Computed values

Calculations on eta-OPd2Zr4 with DFT-r2SCAN yield an electrons per atom (filled shells, Zr 4d) of 2.9, a band centre from the Fermi level (filled shells, Zr 4d) of -2.22 eV, an electrons per atom (filled shells, Pd 4d) of 9.1, a band centre from the Fermi level (filled shells, Pd 4d) of -3.94 eV, an electrons per atom (filled shells, O 2p) of 4.9 and a band centre from the Fermi level (filled shells, O 2p) of -7.08 eV.
Calculations on Ge2Ni2Tb (I4/mmm) with DFT-r2SCAN yield a states at the Fermi level per eV per atom of its element (Tb 5d) of 0.68, a states at the Fermi level per eV per atom of its element (Ni 3d) of 0.78, a states at the Fermi level per eV per atom of its element (Ge 4s) of 0.039 and a states at the Fermi level per eV per atom of its element (Ge 4p) of 0.31.
Calculations on Ir2Sn2Sr (I4/mmm) with DFT-r2SCAN yield a volume of 23 Å³ per atom.
With r2SCAN+rVV10, we obtain for CsH4I2N (I41/amd) a distance to the next valence band of 0.00 eV.
Calculations on Cu3Ge4MgSr2 (P-4m2) with DFT-r2SCAN yield a unscreened plasma energy of free electrons of 4.73 eV, a least unscreened plasma energy over polarisations of 3.43 eV, a lowest plasmon of 13.49 eV, a plasmonic quality −ε1/ε2 at 633 nm of 0.84, a sunlight absorbed by an opaque piece of 39 % and a daylight through a 10 nm film of 55 %.
With DFT-r2SCAN, we obtain for Ag2Lu (I4/mmm) an electrons per atom (filled shells, Lu 5d) of 2.3, a band centre from the Fermi level (filled shells, Lu 5d) of -2.43 eV, an electrons per atom (filled shells, Lu 4f) of 14, a band centre from the Fermi level (filled shells, Lu 4f) of -5.30 eV, an electrons per atom (filled shells, Ag 4d) of 9.7 and a band centre from the Fermi level (filled shells, Ag 4d) of -5.27 eV.
With DFT-r2SCAN, we obtain for Cr5Rh6Zn (Immm) a largest spin moment within a sphere of 2.88 μB.
With DFT-r2SCAN, we obtain for BaSi6 (Cmcm) an interband ε2 (3 eV) of 30 and an interband ε2 (5 eV) of 11.